Computed values

titanium iridium palladium silicide (TiIrPd₂Si₄) in Pm, #6, -2% biaxial strain parallel to (001) | PBE | average DOS within approximately ±0.2 eV of the Fermi level: 0.292 states/eV per atom
half-Heusler HfPtGe | LDA (remark: doubtful) | mean electronic dielectric constant ε_∞: 18.25 | isotropically averaged refractive index n(λ → ∞): 4.271
ordered Ti₀.₅Zr₀.₅N in P4/mmm, #123 | SCAN (remark: doubtful: it includes the strain energy of another functional's geometry) | formation energy from the elements: -1.92 eV atom⁻¹
potassium lithium iron fluoride (K₂LiFe₃F₁₂) in C2/m, #12 | r²SCAN | magnetic moment per atom: 0.28 μB/atom
TaNb2B2 in P4/mbm, +3% biaxial strain in the (001) plane | WC | computed energy gap: 0.00 eV
titanium chloride (TiCl₄) in P2/c, #13, (001) in-plane biaxial strain of -2.4%, no out-of-plane cell relaxation | PET-MAD-S 1.6+D3(BJ) (machine-learned potential) | total energy per atom referenced to zero strain: 3.069 meV per atom | mean biaxial stress (tension positive): -0.921 GPa
NbNO in I41md, +1% uniaxial strain along [110] | PBE | a-axis lattice constant: 3.946 Å | c: 10.34 Å | density: 5.071 g/cm^3 | average nearest-neighbor distance ⟨d_NN⟩: 1.940 Å | shortest bond length from Nb to its first coordination sphere: 1.920 Å | maximum first-shell Nb–neighbour separation r_max: 2.082 Å
Fe-Pd-Zn compound Fe₂PdZn in P4/mmm, #123 | PBEsol (remark: not the ground state) | maximum spin magnetic moment on a single atom: 2.567 μ_B
WSSe in P-6m2, at 1.5 GPa | PBE+D3(BJ) | lowest zone-centre optic mode frequency (negative when imaginary): 22.32 cm-1 | mean electronic dielectric constant ε_∞: 12.84 | isotropically averaged refractive index n(λ → ∞): 3.584
Ga₂AlAs₂Sb in I-4m2, #119 | PBE | incompressibility: 57 GPa
lead germanide (PbGe) in F-43m, #216 | vdW-DF-cx | volume: 32.8 Å³/atom
NbGe₂Sb in P3m1, #156 | rev-vdW-DF2 | computed energy gap: 0.00 eV
Ti3VNi2Al6 in P2/m | PET-OMat-S (machine-learned potential) | formation energy from the elements: -0.43 eV atom⁻¹
ThO2 in P42/mnm | SevenNet-l3i5 (machine-learned potential) | energy relative to the fluorite phase: 181.8 meV per atom
tantalum tungsten oxide (TaW₂O₈) in Amm2, #38 | PBEsol | volume: 11.6 Å³/atom
W₆AlSiC₄ in P-6m2, #187, uniaxial [1-100] strain of -2% | MACE-MPA-0 (machine-learned potential) | total energy per atom referenced to zero strain: 3.786 meV per atom | uniaxial tensile stress (negative in compression): -5.133 GPa
yttrium indium aluminum nitride (YInAlN₃) in C2/m, #12 | PBE | computed energy gap: 1.55 eV
M'-LuTaO₄ in P2/c, #13, uniaxial [010] strain of +0.5% | r²SCAN | computed energy gap: 4.57 eV
Ag-Cu-Al compound AgCuAl₂ in Cm, #8, uniaxial [001] strain of +1.6% | PBE | volume: 15.4 Å³/atom
Al₆P₅As in C222, #21 | PET-OMAD-S (machine-learned potential) | incompressibility: 80 GPa
V-Cr-Sn compound VCr₂Sn in Fm-3m, #225 | r²SCAN (remark: doubtful) | elastic modulus C12: 75.11 GPa | elastic modulus C44: 107.4 GPa | maximum spin magnetic moment on a single atom: 2.577 μ_B | Poisson's ratio (Hill): 0.202 | aggregate compressional wave velocity V_P: 5.673 km s⁻¹ | transverse elastic wave velocity in the polycrystal: 3.466 km s⁻¹
GeSi₂O₆ in C222, #21 | PBEsol | volume: 14.9 Å³/atom
C40 VSi₂ in P6₄22, #181, uniaxial [11-20] strain of -2.4% | r²SCAN | average DOS within approximately ±0.2 eV of the Fermi level: 0.549 states/eV per atom | uniaxial tensile stress (negative in compression): -10.00 GPa
manganese aluminum antimonide (Mn₂AlSb) in P2₁, #4 | LAK (remark: doubtful: it includes the strain energy of another functional's geometry) | formation energy from the elements: 0.14 eV atom⁻¹
Nb-V compound NbV in Cmmm, #65, -1.2% biaxial strain parallel to (010) | MACE-MPA-0 (machine-learned potential) | total energy per atom referenced to zero strain: 3.458 meV per atom | mean biaxial stress (tension positive): -3.082 GPa
w-InN | PET-MAD-S 1.6+D3(BJ) (machine-learned potential) | lowest zone-centre optic mode frequency (negative when imaginary): 87.12 cm-1
SnPbHf2O6 in Amm2, -1% biaxial strain in the (010) plane | LDA | computed minimum direct band gap: 2.372 eV
CaCdAsI in Pmm2, #25, 1 GPa | LDA | computed minimum direct band gap: 1.445 eV
ordered IrGe₀.₄Si₀.₆ in P4/mmm, #123 | r²SCAN (remark: doubtful) | average DOS within approximately ±0.2 eV of the Fermi level: 0.421 states/eV per atom
Al2O3 in R-3, -4.5% biaxial strain in the (0001) plane, other dimensions held | PBE (remark: doubtful) | direction-averaged hole mass m_h (harmonic mean): 1.259 m₀
sodium lithium vanadium oxide (Na₃Li₂VO₄) in Pmn2₁, #31 | r²SCAN | magnetic moment per atom: 0.20 μB/atom
PtV₂P₂Br₂ in C2/m, #12 | SevenNet-l3i5 (machine-learned potential) | volume: 19.6 Å³/atom